With HSE06-D3(BJ)//r²SCAN+rVV10, we obtain for the reaction O-H* + Nb(OEt)5 → O-Nb(OEt)4* + EtOH (first ligand exchange) on α-cristobalite SiO2(101) with 4.9 single silanols per nm² (1.63 nm² cell) a computed gap of the thin slab with its surface states (before the step) of 7.75 eV, a highest occupied level of the slab (before the step, relative to vacuum) of -9.20 eV, a lowest unoccupied level of the slab (before the step, relative to vacuum) of -1.44 eV, a computed gap of the thin slab with its surface states (after the step, with any gaseous product gone) of 5.55 eV, a highest occupied level of the slab (after the step, with any gaseous product gone, relative to vacuum) of -7.46 eV and a lowest unoccupied level of the slab (after the step, with any gaseous product gone, relative to vacuum) of -1.92 eV.